Simulation summary

When CrAu14Ge (space group Amm2) is calculated with r2SCAN, the Ge 4p electron count per atom (filled states) is 2.9 and the EF-referenced center of mass of the occupied Ge 4p partial DOS is -4.09 eV.
When LaYS2F2 (space group P4mm) is calculated with HSE06, the theoretical minimum direct band gap is 2.26 eV and the theoretical SOC-corrected band gap is 2.21 eV.